DFT results

PtAu5Cu6 (Immm) / PET-OMat-S (machine-learned potential) / lowest zone-centre optic mode frequency (negative when imaginary): 62.54 cm-1
ordered Cs$_{1.5}$K$_{0.5}$LiSb (Pm) / r²SCAN / K$_{2}$LiSb–Cs$_{2}$LiSb mixing energy (Cmcm endmembers as reference): 9.893 meV atom⁻¹
2H-cuprous aluminate, substitutional bismuth on the aluminum site, site fraction 1/8 / GGA-PBEsol / calculated largest spacing between adjacent energy levels near the Fermi level: 1.250 eV / calculated E$_{LUMO}$ − E$_{HOMO}$: 1.250 eV
Cd$_{6}$SSe$_{3}$Te$_{2}$ (Pm), Bi atom occupying a Te lattice site ($\mathrm{Bi_{Te}}$) (site 1 of 2), on 1 of 8 sublattice sites / r²SCAN / net μ$_{spin}$ per cell: 1 Bohr magnetons / largest atomic spin magnetic moment: 0.230 Bohr magnetons
MnFe$_{2}$PdNi$_{2}$ (P4mm) / HSE / net spin moment: 2.1 μB per atom
Fe3Al (Fm-3m), neutral H interstitial, 32-atom cell, Al-rich / GGA-PBEsol / defect formation enthalpy ΔH$_{f}$: 0.2 eV
HfZrCN (I$\bar{4}$m2), (100) facet, film 6.9 angstroms in thickness / DFT-LDA / work function: 3.0 eV
SrO (P42/mnm) / AM05 / heat of formation: -2.7 eV atom⁻¹ [expt.: SrO (Fm-3m): formation enthalpy = -589.1 kJ/mol (298 K)]
In2Al3GaP4As2 (C2) / GFN1-xTB (tight binding) / compression modulus: 69 GPa
NbW$_{3}$Si$_{8}$ (P4/mmm), neutral W vacancy ($\mathrm{V_{W}}$) (site 2 of 2), 48-atom supercell / SCAN / average DOS within approximately ±0.4 eV of the Fermi level: 0.217 states/eV per atom
Sr5Cu2O8 (I4/mmm), Ba substituting for Sr (site 2 of 2), 1 in 15 / HSE / energy of substitution: 0.6 eV
CsHS$_{2}$O$_{7}$ (P$\bar{1}$) / vdW-DF2 / calculated largest spacing between adjacent energy levels near the Fermi level: 5.243 eV / calculated E$_{LUMO}$ − E$_{HOMO}$: 5.243 eV